First-principles data

[r2SCAN+rVV10] RbKSe3 in Cmc21: distance to the next valence band = 0.12 eV
[r2SCAN+rVV10 shifted to the HSE06 gap] Rb4PdP2S8 in P-1: onset of direct absorption at 1 per μm = 3.00 eV, calculated onset above band gap = 0.15 eV, onset of direct absorption at 10 per μm = 3.97 eV, direct absorption at 589 nm = 0.00 per μm, efficiency of an ideal solar cell 0.5 μm thick by direct absorption = 3.9 %
[r²SCAN] Eu2AlH7 in C2/c: net magnetic moment = 1.4 μB per atom
[r2SCAN+rVV10] BiRh2Te3 in P-3m1: mean Bader charge (Bi) = 0.64 e, mean Bader charge (Rh) = -0.33 e, mean Bader charge (Te) = 0.00 e